{"formula": "Ca2Rh3AgO8", "sg": "R3m", "case": "neutral O vacancy (next to 1 Ca, 3 O and 3 Rh), 56-atom cell, from the pure elements", "xc": "r²SCAN", "defect formation energy [eV]": 3.36}
{"formula": "Y₃Sc₂AlN₆", "sg": "C2/m", "xc": "r²SCAN", "volume [Å³ per atom]": 12.5}